DFT results

Crystal; Symmetry; Theory; Result
Li3TlMg4F12; Im-3, cubic; r2SCAN shifted to the HSE06 gap; "optical absorption edge at 10 μm⁻¹ (direct transitions only) 6.95 eV; α at 589 nm (direct transitions only) 0.00 per μm; ideal solar cell efficiency for a 0.5 μm thick absorber with direct absorption only 0.0 %"
Ra2ZrTiO6; Fm-3m, cubic; r2SCAN shifted to the HSE06 gap; "optical absorption edge at 10 μm⁻¹ (direct transitions only) 4.28 eV; α at 589 nm (direct transitions only) 0.00 per μm; ideal solar cell efficiency for a 0.5 μm thick absorber with direct absorption only 0.1 %"
Sr6Rh5O15; R32; r2SCAN shifted to the HSE06 gap; "optical absorption edge at 10 μm⁻¹ (direct transitions only) 1.93 eV; ideal solar cell efficiency for a 0.5 μm thick absorber with direct absorption only 28.1 %"
Cu(SO4)2; C2/m, monoclinic; r2SCAN+rVV10 shifted to the HSE06 gap; "optical absorption edge at 10 μm⁻¹ (direct transitions only) 0.70 eV; α at 589 nm (direct transitions only) 26 per μm; ideal solar cell efficiency for a 0.5 μm thick absorber with direct absorption only 23.4 %"
K2CaNiF6; Fm-3m, cubic; r2SCAN+U shifted to the HSE06 gap; "optical absorption edge at 10 μm⁻¹ (direct transitions only) 7.01 eV; α at 589 nm (direct transitions only) 0.00 per μm; ideal solar cell efficiency for a 0.5 μm thick absorber with direct absorption only 0.0 %"
Na4BaPd3F12; Im-3, cubic; r2SCAN shifted to the HSE06 gap; "optical absorption edge at 10 μm⁻¹ (direct transitions only) 3.94 eV; α at 589 nm (direct transitions only) 0.00 per μm; ideal solar cell efficiency for a 0.5 μm thick absorber with direct absorption only 0.2 %"
TiVBr6; P-31m, trigonal; r2SCAN+U+rVV10 shifted to the HSE06 gap; "optical absorption edge at 10 μm⁻¹ (direct transitions only) 1.46 eV; ideal solar cell efficiency for a 0.5 μm thick absorber with direct absorption only 25.6 %"
Rb2LiNpCl6; Fm-3m, cubic; r2SCAN+rVV10 shifted to the HSE06 gap; "optical absorption edge at 10 μm⁻¹ (direct transitions only) 4.91 eV; α at 589 nm (direct transitions only) 0.00 per μm; ideal solar cell efficiency for a 0.5 μm thick absorber with direct absorption only 0.1 %"
Rb4LiCu3F12; I4/mmm, tetragonal; r2SCAN shifted to the HSE06 gap; "optical absorption edge at 10 μm⁻¹ (direct transitions only) 1.68 eV; ideal solar cell efficiency for a 0.5 μm thick absorber with direct absorption only 29.7 %"
Cs3CeF6; Fm-3m, cubic; r2SCAN+U shifted to the HSE06 gap; "optical absorption edge at 10 μm⁻¹ (direct transitions only) 8.94 eV; α at 589 nm (direct transitions only) 0.00 per μm; ideal solar cell efficiency for a 0.5 μm thick absorber with direct absorption only 0.0 %"
Ag2NCl3; C2/m, monoclinic; r2SCAN+rVV10 shifted to the HSE06 gap; "optical absorption edge at 10 μm⁻¹ (direct transitions only) 0.71 eV; α at 589 nm (direct transitions only) 29 per μm; ideal solar cell efficiency for a 0.5 μm thick absorber with direct absorption only 10.9 %"
Cs2HgZnF6; Fm-3m; r2SCAN shifted to the HSE06 gap; "optical absorption edge at 10 μm⁻¹ (direct transitions only) 5.53 eV; α at 589 nm (direct transitions only) 0.00 per μm; ideal solar cell efficiency for a 0.5 μm thick absorber with direct absorption only 0.0 %"
cesium hafnium iodide; Fm-3m, cubic; r2SCAN+rVV10 shifted to the HSE06 gap; "optical absorption edge at 10 μm⁻¹ (direct transitions only) 3.38 eV; α at 589 nm (direct transitions only) 0.00 per μm; ideal solar cell efficiency for a 0.5 μm thick absorber with direct absorption only 3.0 %"
Fr2NaGdI6; Fm-3m, cubic; r2SCAN+rVV10 shifted to the HSE06 gap; "optical absorption edge at 10 μm⁻¹ (direct transitions only) 5.01 eV; α at 589 nm (direct transitions only) 0.00 per μm; ideal solar cell efficiency for a 0.5 μm thick absorber with direct absorption only 0.0 %"
cubic Rb2KHoF6; -; r2SCAN shifted to the HSE06 gap; "optical absorption edge at 10 μm⁻¹ (direct transitions only) 9.32 eV; α at 589 nm (direct transitions only) 0.00 per μm; ideal solar cell efficiency for a 0.5 μm thick absorber with direct absorption only 0.0 %"
Cs2GaNpCl6; Fm-3m; r2SCAN+rVV10 shifted to the HSE06 gap; "optical absorption edge at 10 μm⁻¹ (direct transitions only) 4.54 eV; α at 589 nm (direct transitions only) 0.00 per μm; ideal solar cell efficiency for a 0.5 μm thick absorber with direct absorption only 0.4 %"
LiGaCr4O8; F-43m; r2SCAN+U shifted to the HSE06 gap; "optical absorption edge at 10 μm⁻¹ (direct transitions only) 5.08 eV; α at 589 nm (direct transitions only) 0.00 per μm; ideal solar cell efficiency for a 0.5 μm thick absorber with direct absorption only 0.0 %"
K3Ca2TcO6; C2/m; r2SCAN shifted to the HSE06 gap; "optical absorption edge at 10 μm⁻¹ (direct transitions only) 1.87 eV; ideal solar cell efficiency for a 0.5 μm thick absorber with direct absorption only 11.8 %"
La3As5O12; I-43m, cubic; r2SCAN shifted to the HSE06 gap; "optical absorption edge at 10 μm⁻¹ (direct transitions only) 4.61 eV; α at 589 nm (direct transitions only) 0.00 per μm; ideal solar cell efficiency for a 0.5 μm thick absorber with direct absorption only 0.0 %"
Zn3MnS4; P-43m, cubic; r2SCAN shifted to the HSE06 gap; "optical absorption edge at 10 μm⁻¹ (direct transitions only) 4.09 eV; α at 589 nm (direct transitions only) 0.00 per μm; ideal solar cell efficiency for a 0.5 μm thick absorber with direct absorption only 2.4 %"
KLi3Pa4O12; Im-3, cubic; r2SCAN shifted to the HSE06 gap + spin-orbit coupling; "optical absorption edge at 10 μm⁻¹ (direct transitions only) 5.68 eV; α at 589 nm (direct transitions only) 0.00 per μm; ideal solar cell efficiency for a 0.5 μm thick absorber with direct absorption only 0.0 %"
Na4Ag3BaF12; Im-3, cubic; r2SCAN shifted to the HSE06 gap; "optical absorption edge at 10 μm⁻¹ (direct transitions only) 5.12 eV; α at 589 nm (direct transitions only) 0.00 per μm; ideal solar cell efficiency for a 0.5 μm thick absorber with direct absorption only 0.0 %"
C18H8B2N4S4; P-1; r2SCAN+rVV10 shifted to the HSE06 gap; "optical absorption edge at 10 μm⁻¹ (direct transitions only) 1.83 eV; ideal solar cell efficiency for a 0.5 μm thick absorber with direct absorption only 19.7 %"
Na3Np2VN6; C2/m, monoclinic; r2SCAN shifted to the HSE06 gap; "optical absorption edge at 10 μm⁻¹ (direct transitions only) 1.48 eV; ideal solar cell efficiency for a 0.5 μm thick absorber with direct absorption only 31.5 %"